Pollmann-Büttner model on r²SCAN+rVV10, with the ions' screening run on trigonal PbI2 (P-3m1, no. 164) finished: phonon-screened direct-exciton binding energy Eb = 0.0601 eV, direct exciton radius including ionic screening = 11.9 angstrom